Computed values

Crystal & Case & Method & Remark & Bulk stress σ$_{xx}$ at the same strain (x along the 5.17 Å in-plane cell edge, tension positive) [GPa] & yy component of the bulk stress tensor at equal strain (x along the 5.17 Å cell vector, z along the film normal, positive for tension) [GPa] & Bulk shear stress magnitude τ at the same strain (in-plane, along the 5.17 Å cell edge) [GPa] & Surface stress component parallel to the 5.17 Å lattice vector (positive = tensile) [N/m] & Diagonal component of the surface stress tensor perpendicular to the 5.17 Å lattice vector (tension taken as positive) [N/m] & Absolute in-plane shear surface stress parallel to the 5.17 Å cell edge [N/m] \\
\hline
unsupported (011) nanosheet comprising 8 cationic layers of orthorhombic Pca21-Hf$_{0.5}$Zr$_{0.5}$O$_{2}$ & polar axis c, Hf and Zr in alternate planes, at -1.5% biaxial strain, with 1 × (OH⁻ added on the positive face and H⁺ added on the negative face) per 36 Å² cell & r²SCAN+rVV10 & not checked against measurements & -6.62 & -5.50 & 0.04 & 0.00 & 4.03 & 0.04 \\